crystal, case, theory, remark, "log10 of the reactive uptake coefficient at 300 °C, excluding site blocking by the layer"
the reaction Ru(CH2CHCH2)2(cod)* → Ru(CH2CHCH2)(cod)* + CH2CHCH2* on Ru(0001) precovered with 1.9 CH2CHCH2 per nm², "1.59 nm² cell, cod: 1,5-cyclooctadiene", harmonic transition-state theory on r2SCAN+rVV10//rev-vdW-DF2, "the same calculation in rev-vdW-DF2 missed its lab check on clean surfaces' barriers; the path may rise further; a lower path may have been missed; any barrier to entering the layer is left out; only an estimate, as no saddle converged; may be too fast, as any rise to the separated fragments isn't counted", 0.0